{"formula": "conversion of [Zn(NH₃)₃(H₂O)₃]²⁺ to [Zn(NH₃)₄]²⁺ in water with uptake of one NH₃ and loss of 3 H₂O", "xc": "ωB97M-V/SMD//B3LYP-D4 with 12 explicit outer waters plus a DLPNO-CCSD(T) correction found without them", "remark": "the same calculation in ωB97M-V/SMD missed its lab check; the method's mean absolute error on like measurements is 2.3 log units", "log10 of the binding constant at 25 °C": 5.6}
{"formula": "InP", "case": "interstitial oxygen (Oᵢ), charge q = 0, n_def = 1×10²⁰ cm⁻³", "xc": "HSE06 (partly with r2SCAN force constants) + T-matrix and Boltzmann transport", "remark": "the same calculation in r2SCAN missed its lab check; rough, as an atom is too loosely held to be harmonic", "lattice thermal conductivity at 300 K (free paths limited by boundaries to 20 nm) [W/(m K)]": 3.97, "lattice thermal conductivity at 300 K (free paths limited by boundaries to 100 nm) [W/(m K)]": 8.70, "lattice thermal conductivity at 300 K (free paths limited by boundaries to 1000 nm) [W/(m K)]": 16.1}
{"formula": "uncoated Cu₂O(111) substrate", "case": "ordered monolayer of the phosphonic acid C10H6F17O3P (R-PO(OH)2 → RPO3H* + H*, R = 1H,1H,2H,2H-perfluorodecyl, H* on a surface anion), coverage 1.61 molecules nm⁻², 1 per surface cell", "xc": "rev-vdW-DF2", "remark": "a non-stoichiometric surface may be more stable; protons moved, so the layer isn't quite the equation's product; includes a rearrangement of the surface", "number of gauche bonds in the tails [per cell]": 1, "mean number of bonds to the surface [per molecule]": 1, "bond length from the molecule's O to the surface's Cu [Å]": 1.85}
{"formula": "surface reaction H₂O(ads) + F(ads) → HF(ads) + OH(ads) on Mo(111)", "xc": "harmonic transition-state theory on rev-vdW-DF2", "remark": "this method missed its lab check on barriers", "log10 of the backward rate constant in s⁻¹ (300 °C, per site at unit coverages)": 11.2}
{"formula": "clean C54-TiSi₂(001)", "case": "F atom (bonded to Si and Ti of the surface; one of 2 alike) of reacted octafluorocyclobutane (split into F (on Ti), C4F5 (on Ti) and 2 × F (on Si and Ti)), areal coverage of 0.64 per square nanometer", "xc": "r2SCAN ΔSCF on r2SCAN+rVV10 geometries", "remark": "its lab check passed, but had no case like this; the thin slab distorts; the surface is metastable, as it has a lower form; other products may be lower", "core-level F 1s binding energy (from the Fermi level, calibrated to one measured line) [eV]": 685.20}
{"formula": "4H-SiC (P63mc) with N on 2.08% of the Si sites (1.0×10²¹ cm⁻³)", "case": "periodic array of neutral dopants, site beside 4 C (hexagonal), at the undoped r2SCAN lattice, site symmetry 3m, no spin-orbit coupling", "xc": "LAK on r2SCAN geometries", "remark": "not checked against measurements; another form is close in energy, and other methods may prefer it", "theoretical mean energy of the majority-spin N p level in the gap (above the valence band edge) [eV]": 1.12, "theoretical bottom of the majority-spin N p level in the gap (above the valence band edge) [eV]": 1.11, "theoretical top of the majority-spin N p level in the gap (above the valence band edge) [eV]": 1.13, "filling of the majority-spin N p level in the gap [%]": 100, "share on N of the majority-spin N p level in the gap [%]": 35}
{"formula": "gaseous SeI3⁻", "case": "singlet, anion of: selenium triiodide", "xc": "ωB97X-D3(BJ)", "shortest Se-I distance (center to ligand) [Å]": 2.490, "longest Se-I distance (center to ligand) [Å]": 2.768, "smallest I-Se-I angle [degrees]": 94, "largest I-Se-I angle [degrees]": 171}
{"formula": "amorphous In2O3", "case": "H atom (neighbours In at 1.84 Å (which has 5 O), In at 1.99 Å (4 O); nearest O at 2.50 and 2.59 Å) at interstitial H (charge -1; as H on metal; nearest metals In at 1.8 Å, In at 2.0 Å, In at 2.8 Å, In at 3.2 Å and In at 3.3 Å)", "xc": "DFT-r2SCAN", "remark": "such values missed their lab check, which had only other elements; a learned potential made the glass; usually not the lowest form at this charge", "quadrupole coupling C_Q of ²H [MHz]": 0.044, "field-gradient asymmetry η": 0.66}